Calculated properties

When the reaction aniline → NHPh* + H* (by N-H scission, opening one of the surface's Si-O bonds) on SiO2(101) (α-cristobalite, NH2 coverage 4.9 nm⁻²) (1.63 nm² cell) is calculated with HSE06-D3(BJ)//r2SCAN+rVV10 (remark: r2SCAN+rVV10 missed its lab check on barriers; the slab has a lower form; the surface is metastable, as it has a lower form), the barrier height measured from the adsorbed state is 2.23 eV and the transition-state energy referenced to the reactants at infinite separation is 1.45 eV.